DFT results

compound	space group	functional	theoretical bandgap [eV]
IrSbP	No. 14	HSE06	1.52